DFT results

1. HfRhNiZn (space group I-4m2, tetragonal): HSE06 calculated band gap E<sub>g</sub> 0.00 eV
2. TiWNi2Si2 (space group P21/m), (010) surface, 9.0 Å film: PBEsol density of states within about 0.2 eV of the Fermi energy 0.730 states/eV per atom
3. Pd<sub>2</sub>AgSn (space group P4/mmm, tetragonal), neutral antisite palladium on the tin sublattice, 32-atom supercell, elemental reference states: MACE-MPA-0 (machine-learned potential) formation enthalpy 0.61 eV
4. CaLaSi<sub>2</sub>, film, in (001) orientation,, thickness t ≈ 13 Å (ordered-cell indices), Ge substitution at the outermost Si sites: OFR2 work function Φ 3.71 eV
5. (10-10)-oriented SrPt<sub>3</sub>Si<sub>2</sub> surface (space group P6<sub>3</sub>/mmc, hexagonal), film thickness 3.6 Å: r2SCAN calculated band gap E<sub>g</sub> 0.00 eV
6. Ti<sub>2</sub>GaC MAX phase (space group P6<sub>3</sub>/mmc, hexagonal), substitutional lithium on the gallium site, 1 out of 8: PBEsol energy of substitution 2.00 eV
7. zircon (ZrSiO<sub>4</sub>), substitutional lithium on the silicon site, 1 out of 6: HSE06 (remark: doubtful: it includes the strain energy of another functional's geometry) energy of substitution 11.48 eV
8. La<sub>2</sub>Ir<sub>3</sub>AgSb<sub>4</sub> (space group C222, orthorhombic), substitutional arsenic on the antimony site (site 3 of 3), 1 out of 12: r2SCAN+SOC density of states within about 0.4 eV of the Fermi energy 0.455 states/eV per atom
9. (0001)-oriented RuNi<sub>2</sub>Cu<sub>2</sub> surface (space group R-3m, rhombohedral), film thickness 10.2 Å: LDA (remark: doubtful: it includes the strain energy of another functional's geometry) E<sub>surf</sub> 1.74 J m-2
10. (100)-oriented Pd<sub>2</sub>Au<sub>3</sub>Sn<sub>2</sub> surface (space group C2/m, monoclinic), film thickness 9.2 Å: r2SCAN E<sub>surf</sub> 0.86 J m-2
11. (001)-oriented Mn<sub>5</sub>Ga<sub>6</sub> surface (space group Immm, orthorhombic), film thickness 11.8 Å: HSE06 (remark: doubtful: it includes the strain energy of another functional's geometry) E<sub>surf</sub> 0.68 J m-2
12. (10-10)-oriented Sr<sub>6</sub>SiSn<sub>2</sub> surface (space group P-62m, hexagonal), film thickness 14.9 Å: HISS (remark: doubtful: it includes the strain energy of another functional's geometry) E<sub>surf</sub> 0.61 J m-2
13. (311)-oriented Cu3Au-type TaIr<sub>3</sub> surface, film thickness 4.7 Å: MS-PBEl (remark: doubtful: it includes the strain energy of another functional's geometry) E<sub>surf</sub> 3.41 J m-2
14. RuAgCu2 (space group P3m1), (11-20) surface, 8.0 Å film: BEEF-vdW (remark: doubtful: it includes the strain energy of another functional's geometry) E<sub>surf</sub> 1.34 J m-2
15. YAuSi (space group P6<sub>3</sub>mc, hexagonal), substitutional zirconium on the yttrium site, 1 out of 8: HISS (remark: doubtful) density of states within about 0.4 eV of the Fermi energy 0.325 states/eV per atom
16. Hf6Zn4InPb (space group I4/mmm): PBEsol ρ 12.19 g/cm³, avg. NN distance r<sub>NN</sub> 2.864 Å, length of lattice vector a 4.321 Å, lattice parameter c 24.13 Å, mean separation ⟨d⟩ between indium and its 12 closest neighbors 3.146 Å, mean separation ⟨d⟩ between lead and its 12 closest neighbors 3.146 Å